Simulation summary

We ran optB86b-vdW on Heusler HfPd2Sn (Fm-3m) (remark: doubtful: it includes the strain energy of another functional's geometry) and found that its formation energy from the elements is -0.72 eV/atom.

When tetragonal VSc$_{2}$O$_{5}$ (I-4) is calculated with r²SCAN, the formation energy from the elements is -3.41 eV/atom.

When Sc2GeO5 (C2/c) is calculated with GGA-PBEsol, the formation energy from the elements is -2.95 eV/atom.

We ran r²SCAN on monoclinic ZnCd$_{2}$Mg$_{2}$S$_{3}$Se$_{2}$ (Cm) and found that its formation energy from the elements is -1.12 eV/atom.

We ran GGA-PBEsol on monoclinic Ga$_{2}$Se$_{2}$S$_{3}$ (Cm) and found that its formation energy from the elements is -0.44 eV/atom.

When rhombohedral V$_{2}$S$_{3}$ (R-3c) is calculated with GGA-PBEsol, the formation energy from the elements is -1.04 eV/atom.

When orthorhombic Ga$_{2}$Zr (Cmmm) is calculated with PET-OMat-S (machine-learned potential), the formation energy from the elements is -0.57 eV/atom.

When monoclinic Sc$_{5}$CO$_{5}$ (C2/m) is calculated with MACE-MPA-0 (machine-learned potential), the formation energy from the elements is -2.96 eV/atom.

We ran rVV10 on orthorhombic Sn$_{2}$Pt$_{3}$CoU$_{4}$ (Amm2) (remark: doubtful) and found that its formation energy from the elements is -0.56 eV/atom.

We ran WC on rhombohedral LuYO$_{3}$ (R3c) (remark: doubtful: it includes the strain energy of another functional's geometry) and found that its formation energy from the elements is -3.69 eV/atom.

We ran GGA-PBEsol on TaNbN2 (P-6m2) and found that its formation energy from the elements is -1.37 eV/atom.

When rhombohedral Bi$_{3}$Zn$_{2}$Mg$_{2}$K (R-3m) is calculated with PET-OMat-S (machine-learned potential), the formation energy from the elements is -0.16 eV/atom.

We ran r²SCAN on Hf4SnC2Se (P-6m2) and found that its formation energy from the elements is -1.09 eV/atom.

When CsAlH2 (Cmcm) is calculated with vdW-DF3-opt2 (remark: doubtful: it includes the strain energy of another functional's geometry), the formation energy from the elements is -0.27 eV/atom.

We ran mBEEF on a sheet of monoclinic ScIBr (P2$_{1}$/m) (1 layer) (remark: doubtful: it includes the strain energy of another functional's geometry) and found that its formation energy from the elements is -1.49 eV/atom.

When triclinic Au$_{3}$CuNi$_{2}$Pt$_{6}$Co$_{4}$ (P1) is calculated with r²SCAN (remark: doubtful: it includes the strain energy of another functional's geometry), the formation energy from the elements is -0.01 eV/atom.

We ran r2SCAN+D3(BJ) on monoclinic MoNbS$_{2}$Se$_{2}$ (C2/m) and found that its formation energy from the elements is -1.01 eV/atom.

We ran MACE-MPA-0 (machine-learned potential) on SrGa2B2O7 (R32) and found that its formation energy from the elements is -2.51 eV/atom.

When AgSeO₃ (P-1) is calculated with LDA (remark: doubtful: it includes the strain energy of another functional's geometry), the formation energy from the elements is -0.64 eV/atom.

We ran PET-OMat-S (machine-learned potential) on hexagonal RhLaP (P6$_{3}$/mmc) and found that its formation energy from the elements is -1.26 eV/atom.

When MoAl4 (I4/m) is calculated with TM (remark: doubtful: it includes the strain energy of another functional's geometry), the formation energy from the elements is -0.22 eV/atom.

When rhombohedral Ga$_{4}$InAs$_{3}$Sb$_{2}$ (R3m) is calculated with r2SCAN-L (remark: doubtful: it includes the strain energy of another functional's geometry), the formation energy from the elements is -0.29 eV/atom.

When monoclinic GaIn$_{3}$Ni$_{2}$Fe$_{8}$ (Pm) is calculated with PET-OMat-S (machine-learned potential), the formation energy from the elements is 0.03 eV/atom.

When Mg6BiSbN (F-43m) is calculated with GGA-PBEsol, the formation energy from the elements is -0.39 eV/atom.

We ran PET-OMat-S (machine-learned potential) on trigonal Hf$_{2}$S (P-3m1) and found that its formation energy from the elements is -1.00 eV/atom.

We ran WC on SrMgAl2Si2 (P-3m1) (remark: doubtful: it includes the strain energy of another functional's geometry) and found that its formation energy from the elements is -0.24 eV/atom.

We ran GGA-PBEsol on orthorhombic Pd$_{2}$Sr$_{3}$As$_{3}$ (Cmcm) and found that its formation energy from the elements is -0.99 eV/atom.

We ran r²SCAN on tetragonal Ni$_{8}$B$_{3}$C (P422) and found that its formation energy from the elements is -0.09 eV/atom.

We ran HSE on orthorhombic NiPt$_{2}$Ti$_{3}$Si$_{3}$ (Imm2) (remark: doubtful: it includes the strain energy of another functional's geometry) and found that its formation energy from the elements is -1.00 eV/atom.

We ran MACE-MPA-0 (machine-learned potential) on orthorhombic BiSr$_{4}$SbO (Cmcm) and found that its formation energy from the elements is -1.57 eV/atom.

We ran r2SCAN+SOC on TiMoC (R3m) and found that its formation energy from the elements is -0.48 eV/atom.

When monoclinic HgAu$_{2}$SiSSe$_{3}$ (Cm) is calculated with GGA-PBEsol, the formation energy from the elements is -0.15 eV/atom.